DFT results

Compound; Case; Theory; Remark; Result
amorphous InGaZnO4 with 6.9 OH per nm²; "Cl atom (in ClH2OSi; bonded to Si; accepting an H bond from O) of the adsorbed product of the step O-SiHCl2* + H2O → O-SiHCl(OH)* + HCl (earlier: SiHCl3 binds at O-H and loses Cl as HCl), coverage 0.86 per nm²"; r²SCAN+rVV10; "one small patch, and a learned potential made the glass; the surface is metastable, as it has a lower form; the product may have lower forms"; "length of the Cl–Si bond 2.12 angstrom; hydrogen-bond distance to the H of the donor O–H group 2.44 angstrom; vertical position with respect to the top non-H surface atom prior to adsorption -1.0 angstrom"
Si0.5Ge0.5(100) passivated with OH on the Si end and H on the Ge end of every dimer, switching sides from one dimer to the next in the row; "Cl atom (in Cl3Si; bonded to Si; one of 3 alike) of reacted SiHCl3 (split into Cl3HOSi (with OH from the slab, with no bond to the surface) and H (on Si)), adsorption density 0.82 nm⁻²"; r²SCAN+rVV10; "one random arrangement of the alloy; other products may be lower"; "length of the Cl–Si bond 2.04 angstrom; vertical position with respect to the top non-H surface atom prior to adsorption 2.0 angstrom"
HfO2(001) (monoclinic, clean surface); Cl atom (bonded to Si, and to Hf of the surface) of intact adsorbed SiMe3Cl, adsorption density 0.95 nm⁻²; r²SCAN+rVV10; "the surface is metastable, as it has a lower form; at best metastable, as a reacted form is lower; a bond of the surface opens"; "length of the Cl–Si bond 2.19 angstrom; Cl–Hf bond length to the surface 2.62 angstrom; vertical position with respect to the top non-H surface atom prior to adsorption 1.1 angstrom"
bare Si(111), with adatoms and rest atoms (2×2); Cl atom (bonded to Si of the surface) of reacted BCl3 (split into BCl2 (on Si) and Cl (on Si)), adsorption density 0.65 nm⁻²; r²SCAN+rVV10; "the real surface's full reconstruction is left out; other products may be lower"; "Cl–Si bond length to the surface 2.07 angstrom; vertical position with respect to the top non-H surface atom prior to adsorption 2.3 angstrom"
AlN(10-10), with one OH on each top Al and one H on each top N; "Cl atom (bonded to Si; one of 4 alike) of intact adsorbed SiCl4, coverage 1.08 per nm²"; r²SCAN+rVV10; "the surface is metastable, as it has a lower form; at best metastable, as a reacted form is lower"; "length of the Cl–Si bond 2.13 angstrom; vertical position with respect to the top non-H surface atom prior to adsorption 2.8 angstrom"
bare (111) face of Cu2O; "Cl atom (in Cl3Si; bonded to Si, and to Cu of the surface) of reacted SiCl4 (split into Cl3Si (on Cu and O) and Cl (on Cu)), adsorption density 0.81 nm⁻²"; r²SCAN+rVV10; "another termination may be more stable; the surface is metastable, as it has a lower form; includes a rearrangement of the slab; other products may be lower"; "length of the Cl–Si bond 2.12 angstrom; Cl–Cu bond length to the surface 2.24 angstrom; vertical position with respect to the top non-H surface atom prior to adsorption 1.5 angstrom"
adsorbate-free Ta(110); "Cl atom (in ClSi; bonded to Si) of reacted Si2Cl6 (split into ClSi (on Ta), 5 × Cl (on Ta) and Si (on Ta)), adsorption density 0.81 nm⁻²"; r²SCAN+rVV10; other products may be lower; "length of the Cl–Si bond 2.07 angstrom; vertical position with respect to the top non-H surface atom prior to adsorption 3.8 angstrom"